DFT results

amorphous InGaZnO4 (cooled at 3 K/ps), In atom (neighbours O at 2.08, 2.14, 2.21 and 2.29 Å; nearest metal Zn at 2.81 Å; 1.78 Å from the defect) with the most spin in its sphere at an O vacancy (charge +1; the missing O was bonded to 1 In, 1 Ga and 1 Zn; nearest metals In at 1.8 Å, Ga at 2.2 Å, Zn at 2.2 Å, Zn at 2.8 Å and Ga at 3.0 Å)
functional: HSE06 on r2SCAN geometries
remark: a learned potential made the glass; it may ionize in a larger cell; this form is never the stable one in HSE06
s-projected atomic spin population (PAW sphere): 0.120 electrons
p spin population ρp inside the atom's PAW sphere: 0.044 electrons
net spin of d character in the atom's projector augmented-wave sphere: 0.009 electrons